* N vacancy with 2 H atoms added near the interface between Si3N4 and the polar faces of GaN, depth 1.5 Å in a-Si3N4 from interface 1 with the Ga face (0001) of GaN: DFT (r2SCAN) (remark: one site in one model; this method missed its lab check) r(N-H) at charge +1 1.033 angstrom, harmonic N–H stretching wavenumber in charge state +1 3213 cm-1, fundamental N-H stretch frequency (anharmonic), charge state +1 3006 cm-1, harmonic vibrational frequency of the N-D stretch, charge +1 2348 cm-1, ν_anh(N-D), charge +1 2238 cm-1
* O vacancy with 2 H atoms added near the interface between SiO2 and GaN(1-100), in the amorphous SiO2, 0.7 Å away from interface 1: DFT (r2SCAN) (remark: one site in one model; this method missed its lab check) r(N-H) at charge +2 1.021 angstrom, harmonic N–H stretching wavenumber in charge state +2 3442 cm-1, fundamental N-H stretch frequency (anharmonic), charge state +2 3297 cm-1, harmonic vibrational frequency of the N-D stretch, charge +2 2515 cm-1, ν_anh(N-D), charge +2 2437 cm-1
* Si on Ga's site with added H near the interface of Al2O3 on Al0.25Ga0.75N(0001), Ga-face Al0.25Ga0.75N(0001)/Al2O3, interface no. 1, 3.4 Å on the Al0.25Ga0.75N side: DFT (r2SCAN) (remark: one site in one model; the passivant doesn't stay bonded at the defect; this method missed its lab check) r(N-H) at charge +2 1.014 angstrom, harmonic N–H stretching wavenumber in charge state +2 3486 cm-1, fundamental N-H stretch frequency (anharmonic), charge state +2 3334 cm-1, harmonic vibrational frequency of the N-D stretch, charge +2 2547 cm-1, ν_anh(N-D), charge +2 2465 cm-1